Computed values

[HSE06@PBE] GeBiSbTe4, freestanding sheet: conduction band minimum below the vacuum level = 3.99 eV
[SevenNet-l3i5 (machine-learned potential)] ZrMoCN (P3m1, No. 156) (remark: without LO-TO splitting): maximum zone-center phonon frequency (no LO-TO splitting) = 540 cm^-1
[SCAN] Sn2C3 (R3m): average DOS within approximately ±0.2 eV of the Fermi level = 0.143 states/eV per atom
[DFT-PBEsol] beta-cristobalite SiO2 (Fd-3m, No. 227): electron effective mass = 0.59 m0 [observed: SiO2 (amorphous): electron mass = 0.5 m_e (film, tunnelling effective mass, thermally grown thin oxide, Fowler-Nordheim tunnelling)]
[GLLB-SC] sinoite (Si2N2O), +2.4% uniaxial deformation along [100], cell otherwise fixed: electron effective mass = 0.48 m0
[DFT-r2SCAN] CaSbBr (Fmmm, No. 69): theoretical band gap E_g = 0.00 eV
[PBE+SOC] L12 LaSn3 (remark: doubtful): average DOS within approximately ±0.2 eV of the Fermi level = 0.628 states/eV per atom
[PET-OMat-S (machine-learned potential)] MnCoPt3Ni3 intermetallic (P-4m2, No. 115), biaxial ε_∥ = -1.5%, (001) plane: volume per atom = 12.8 Å^3/atom